{"compound": "monoclinic Ca2Pd2TeSeO12", "space_group": "C2", "method": "r2SCAN+rVV10", "volume [A^3/atom]": 12.4}
{"compound": "trigonal Ta2HfS2Se4", "space_group": "P3m1", "method": "rev-vdW-DF2", "volume [A^3/atom]": 22.6}
{"compound": "Zn4Sn3SiAs8", "space_group": "C2", "method": "PET-OMAD-S (machine-learned potential)", "volume [A^3/atom]": 24.1}
{"compound": "monoclinic Mg2MoO5", "space_group": "C2", "method": "HSE06", "volume [A^3/atom]": 12.0}
{"compound": "monoclinic tristrontium dinitride", "space_group": "C2/m", "system": "-1.5% uniaxial strain along [100]", "method": "r2SCAN", "volume [A^3/atom]": 21.3}
{"compound": "Xe", "space_group": "P63/mmc", "system": "at 1.5 GPa", "method": "rVV10", "volume [A^3/atom]": 46.8}
{"compound": "triclinic La2Y3PdPt", "space_group": "P-1", "system": "-0.75% biaxial strain in the (001) plane", "method": "PET-OMat-S (machine-learned potential)", "volume [A^3/atom]": 28.2}
{"compound": "tetragonal Nb2CoCu", "space_group": "I4/mmm", "method": "PBEsol", "volume [A^3/atom]": 14.1}